r²SCAN+rVV10 run on orthorhombic VCoSe4 (#31) finished: V–Se nearest-neighbor distance = 2.32 Å, Co–Se nearest-neighbor distance = 2.35 Å